According to DFT-PBE, Sn substituting for Ga (site 5 of 6) in Ga6P5As (Cm) (1 in 18) has an a of 13.28 angstrom, a unit cell dimension b of 3.926 angstrom, a length of lattice vector c of 11.17 angstrom, an average bond length at the dopant site (4 nearest neighbors) of 2.603 angstrom and a relative change in mean atomic volume of 1.343 %. At the r²SCAN+D3(BJ) level, NbWSe4 (No. 187) shows an a of 3.376 angstrom and a length of lattice vector c of 12.92 angstrom. According to DFT (r2SCAN), MgCdSnSiO6 (No. 146) has an a of 5.119 angstrom and a length of lattice vector c of 14.01 angstrom. At the DFT-PBE level, a substitutional cadmium atom (Cd_Zn) in hcp zinc metal (doped with 2.78% cadmium) shows an a of 2.639 angstrom, a length of lattice vector c of 5.110 angstrom, an average bond length at the dopant site (12 nearest neighbors) of 2.868 angstrom and a relative change in mean atomic volume of 2.895 %. According to DFT-PBEsol, CoRuCuAl (No. 119) has an a of 3.743 angstrom and a length of lattice vector c of 6.968 angstrom. At the DFT (r2SCAN) level, GeTiO4 (No. 113) shows an a of 4.496 angstrom, a length of lattice vector c of 5.884 angstrom, a volumetric mass density of 5.152 g/cm³, a mean nearest-neighbour distance of 1.903 angstrom and a minimum atomic pair distance r_min of 1.888 angstrom. At the DFT (r2SCAN) level, palladium-site zinc (Zn_Pd) in ThPd4Al8 (No. 139) (doped with 25% zinc) shows an a of 8.928 angstrom, a length of lattice vector c of 5.356 angstrom, an average bond length at the dopant site (10 nearest neighbors) of 2.706 angstrom and a relative change in mean atomic volume of 0.129 %. Experiment gives K2WCl6 (Fm-3m) a = 9.88 Å (K2PtCl6 type). According to DFT (r2SCAN), dipotassium hexachlorotungstate (K2WCl6) (No. 225) has an a of 9.774 angstrom, a volumetric mass density of 3.377 g/cm³, a mean nearest-neighbour distance of 2.610 angstrom and a ⟨dNN⟩ for Cl of 2.369 angstrom. According to DFT-PBE, cadmium-site gallium (Ga_Cd) in MgCdZnO3 (No. 164) (doped with 25% gallium) has an a of 3.087 angstrom, a length of lattice vector c of 16.40 angstrom, an average bond length at the dopant site (6 nearest neighbors) of 2.091 angstrom and a relative change in mean atomic volume of 1.464 %. According to DFT (LDA), HfMoCO (No. 156) has an a of 2.943 angstrom and a length of lattice vector c of 5.838 angstrom. At the PBE+D3(BJ) level, Bi substituting for Se (site 1 of 2) in epsilon-InSe (P-6m2) (6.25% Bi) shows an a of 4.049 angstrom, a length of lattice vector c of 16.57 angstrom, an average bond length at the dopant site (3 nearest neighbors) of 2.876 angstrom and a relative change in mean atomic volume of 1.328 %. At the DFT-PBEsol level, CdHgZn2S4 (No. 156) shows an a of 3.939 angstrom and a length of lattice vector c of 13.12 angstrom. At the DFT (LDA) level, GeSi5N8 (No. 6) shows an a of 7.640 angstrom, a unit cell dimension b of 2.925 angstrom and a length of lattice vector c of 7.663 angstrom. At the DFT-PBEsol level, arsenic-site carbon (C_As) (next to 1 Ga and 3 In) in CuPt-ordered InGaAs2 (No. 160) (1 of 14 replaced) shows an a of 4.093 angstrom, a length of lattice vector c of 20.13 angstrom, an average bond length at the dopant site (4 nearest neighbors) of 2.137 angstrom and a relative change in mean atomic volume of -4.559 %. According to DFT-PBE, zinc-site copper (Cu_Zn) (site 1 of 2) in MgCdZn2O4 (No. 6) (doped with 12.5% copper) has an a of 5.419 angstrom, a unit cell dimension b of 3.365 angstrom, a length of lattice vector c of 5.877 angstrom, an average bond length at the dopant site (4 nearest neighbors) of 2.048 angstrom and a relative change in mean atomic volume of -0.133 %. At the DFT-PBEsol level, SnGe3Te4 (No. 8) shows an a of 7.442 angstrom, a unit cell dimension b of 4.220 angstrom, a length of lattice vector c of 14.12 angstrom, a volumetric mass density of 6.456 g/cm³, a mean nearest-neighbour distance of 2.862 angstrom and a β angle of the conventional unit cell of 100.8 deg. At the DFT-PBE level, Al5P3Sb2 (No. 160) shows an a of 4.090 angstrom and a length of lattice vector c of 50.38 angstrom. At the DFT-PBEsol level, a nanosheet of lanthanum tritelluride (LaTe3) shows an a of 3.992 angstrom, a unit cell dimension b of 6.281 angstrom and an out-of-plane distance between the outermost atoms of 7.612 angstrom. At the PBE+D3(BJ) level, tin-site indium (In_Sn) in TiSnSe4 (No. 11) (doped with 25% indium) shows an a of 8.606 angstrom, a unit cell dimension b of 3.679 angstrom, a length of lattice vector c of 8.835 angstrom, an average bond length at the dopant site (6 nearest neighbors) of 2.744 angstrom and a relative change in mean atomic volume of -1.167 %. At the DFT-PBEsol level, phosphorus-site sulfur (S_P) in SrZnPF (No. 129) (1 of 8 replaced) shows an a of 4.033 angstrom, a length of lattice vector c of 8.741 angstrom, an average bond length at the dopant site (4 nearest neighbors) of 2.552 angstrom and a relative change in mean atomic volume of 0.374 %. According to DFT-PBE, Sn4Ge2HfSiO16 (No. 69) has an a of 6.213 angstrom, a unit cell dimension b of 13.09 angstrom and a length of lattice vector c of 13.35 angstrom. In the lab, CdI2 (P-3m1) shows a = 4.24 Å (CdI2 type) and a density of 5.67 g/cm³ (α (C6)). At the PBE+D3(BJ) level, 2H-cadmium(II) iodide shows an a of 4.241 angstrom, a length of lattice vector c of 6.816 angstrom, a volumetric mass density of 5.728 g/cm³, a mean nearest-neighbour distance of 2.997 angstrom and a mean layer spacing of 6.816 angstrom. At the DFT-PBEsol level, a substitutional germanium atom (Ge_As) in a sheet of arsenic (As) (1 of 32 replaced) (remark: doubtful: the cells may differ in a second way, such as a distortion that only some of them made, so their differences needn't come from the stated change) shows an a of 3.713 angstrom, a unit cell dimension b of 4.249 angstrom, an out-of-plane distance between the outermost atoms of 2.913 angstrom and a relative change in area per atom of -3.607 %. At the DFT-PBE level, Ge2Si (No. 156) shows an a of 3.987 angstrom and a length of lattice vector c of 19.75 angstrom. At the PBE+D3(BJ) level, NbSnS2Se2 (No. 10) shows an a of 5.781 angstrom, a unit cell dimension b of 3.581 angstrom, a length of lattice vector c of 6.535 angstrom, a volumetric mass density of 5.324 g/cm³, a β angle of the conventional unit cell of 90.31 deg and a mean layer spacing of 5.781 angstrom. According to DFT-PBE, arsenic-site bismuth (Bi_As) (site 2 of 2) in Ga2SbAs (No. 25) (1 of 6 replaced) has an a of 4.277 angstrom, a unit cell dimension b of 12.83 angstrom, a length of lattice vector c of 6.026 angstrom, an average bond length at the dopant site (4 nearest neighbors) of 2.742 angstrom and a relative change in mean atomic volume of 2.841 %. According to DFT-PBE, InAlNSb (No. 156) has an a of 3.941 angstrom and a length of lattice vector c of 6.617 angstrom. According to DFT-PBEsol, TiWGe2Si2 (F222) has an a of 4.730 angstrom, a unit cell dimension b of 8.358 angstrom, a length of lattice vector c of 8.697 angstrom, a volumetric mass density of 8.367 g/cm³, a mean nearest-neighbour distance of 2.554 angstrom and a minimum atomic pair distance r_min of 2.534 angstrom. At the DFT-PBEsol level, zinc-site copper (Cu_Zn) in LuNiZnIn (No. 216) (1 of 8 replaced) shows an a of 6.453 angstrom, an average bond length at the dopant site (8 nearest neighbors) of 2.760 angstrom and a relative change in mean atomic volume of -0.434 %. As measured, Ag2S (P21/c) has a density of 7.23 g/cm³ (298 K). At the DFT-PBEsol level, silver(I) sulfide (Ag2S) (No. 224) shows an a of 5.328 angstrom, a volumetric mass density of 5.441 g/cm³, a mean nearest-neighbour distance of 2.307 angstrom and an average distance between S and its 4 nearest neighbours of 2.307 angstrom. At the DFT-PBEsol level, fluorine-site oxygen (O_F) (4-fold site) in SrCdF4 (No. 166) (1 of 16 replaced) shows an a of 3.966 angstrom, a length of lattice vector c of 19.22 angstrom, an average bond length at the dopant site (4 nearest neighbors) of 2.443 angstrom and a relative change in mean atomic volume of 0.666 %. According to DFT-PBE, fluorine-site oxygen (O_F) (site 2 of 3) in Li6F5Cl (No. 10) (1 of 10 replaced) has an a of 5.466 angstrom, a unit cell dimension b of 2.981 angstrom, a length of lattice vector c of 7.434 angstrom, an average bond length at the dopant site (2 nearest neighbors) of 1.980 angstrom and a relative change in mean atomic volume of -2.360 %.